DFT results

Calculations on the reaction Ga(C2H5)3(g) → Ga(C2H5)2* + C2H5* (dissociative adsorption) at the two atoms of one dimer (bare As and bare As) on clean (001) surface of InAs in the β2(2×4) structure (one of the top dimers, in-plane cell area 2.96 nm²) with r2SCAN+rVV10 yield a R(Ga-As) in the transition-state geometry, new bond of 4.20 Å, a R(C-As) in the transition-state geometry, new bond of 2.35 Å, a R(Ga-C) in the transition-state geometry, bond broken of 2.46 Å and a ν$_{i}$(TS), lower bound of 164 cm⁻¹.